First-principles data

r²SCAN+rVV10 predicts that P63/mmc AuSn(0001) on Pm-3m SrTiO3(110) has a d_min (film–substrate) of 2.09 Å and an interface dipole barrier of 0.280 eV.